Simulation summary

RPBE gives orthorhombic TaV$_{2}$NbO$_{10}$ (space group Amm2) (remark: doubtful: it includes the strain energy of another functional's geometry) an energy of mixing from Ta3NbO10 and V3NbO10 in the Amm2 structure of 16.63 meV/atom. DFT (PBE) gives Ta2VNbO10 (space group Amm2) (remark: doubtful: the cell and its end members may not have kept one structure) an energy of mixing from Ta3NbO10 and V3NbO10 in the Amm2 structure of 18.10 meV/atom.